DFT-r2SCAN predicts that Ir₂CoTi (space group P4/mmm, tetragonal) has a total magnetic moment per atom of 0.00 μ_B/atom.
DFT-r2SCAN predicts that Hf3Rh2Cu (space group P4/mmm) has a per-atom electron population of the occupied Hf(5d) states of 3.0, an EF-referenced center of mass of the occupied Hf 5d partial DOS of -2.90 eV, a per-atom electron population of the occupied Rh(4d) states of 8.3, an EF-referenced center of mass of the occupied Rh 4d partial DOS of -3.42 eV, a per-atom electron population of the occupied Cu(3d) states of 9.6 and an EF-referenced center of mass of the occupied Cu 3d partial DOS of -3.48 eV.
r2SCAN+U+rVV10 predicts that MnPbRb₂Cl₆ (space group Fm3̄m, cubic) has a total magnetic moment per atom of 0.00 μ_B/atom.
r2SCAN+rVV10 gives CeLa₂Rb₂S₆ (space group C2/m, monoclinic) a per-atom electron population of the occupied Ce(4f) states of 1.0, a Ce 4f-band center vs. VBM (occupied states) of -0.47 eV, a per-atom electron population of the occupied S(3p) states of 4.8 and a S 3p-band center vs. VBM (occupied states) of -1.05 eV.
DFT-r2SCAN predicts that In₃Ag₂Y₃ (space group P6̄2m, hexagonal) has an unscreened Drude plasma energy of 4.10 eV, a lowest bare plasma energy over all polarisations of 3.20 eV, a lowest-energy plasmon of 12.26 eV, a LSPR quality factor −ε′/ε″ (λ = 633 nm) of 0.45, a solar absorptance of an opaque sample of 40 % and a visible light transmission (VLT) through a 10 nm film of 32 %.
r2SCAN+rVV10 gives ScCe₃Tl₄S₈ (space group R3̄m, rhombohedral) a conduction-band density-of-states effective mass of 1.9 m_0, an effective density of states at the conduction band edge at 300 K of 6.4e+19 cm⁻³, an energy distance to the next-lowest conduction band with the same spin orientation of 0.02 eV, an absolute energy difference between the majority- and minority-spin conduction band edges of 0.11 eV, a m*_DOS,h of 18 m_0 and a NV (300 K) of 2e+21 cm⁻³.
r2SCAN+rVV10 gives Np₂H₂Br₃Cl (space group P3m1, trigonal) an E_hull of 0.0 meV/atom, a cohesive energy per atom of 4.17 eV per atom, a density ρ of 6.74 g/cm3 and a DFT+SOC formation energy of -1.580 eV per atom.
r2SCAN+rVV10 predicts that ZrSc₂Na₂Se₆ (space group C2/m, monoclinic) has an average volume per atom of 24.4 Å^3/atom.
DFT-r2SCAN gives AgRuZr₂ (space group P4/mmm, tetragonal) an EFG tensor eigenvalue Vzz for Zr of 0.29 ×10²¹ V/m², an asymmetry parameter η of the Zr EFG tensor of 0.00, an abs(CQ) for Zr of 1.23 MHz, a highest ν_NQR(Zr) of 0.369 MHz, an EFG tensor eigenvalue Vzz for Ru of -0.61 ×10²¹ V/m² and an asymmetry parameter η of the Ru EFG tensor of 0.00.
DFT-r2SCAN gives TlAlB₂O₆ (space group R3̄, rhombohedral) an effective mass of electrons of 0.84 m_0.
DFT-r2SCAN gives AlSmSrO₄ (space group I4mm, tetragonal) an effective mass of electrons of 0.56 m_0.
DFT-r2SCAN predicts that AlIrCoMg (space group F4̄3m, cubic) has a TN of 470 K, a mean-field ordering temperature of 632 K, a Curie–Weiss temperature of -497 K, a magnon bandwidth W of 375 meV and a maximum magnon velocity v_max of 190 km/s.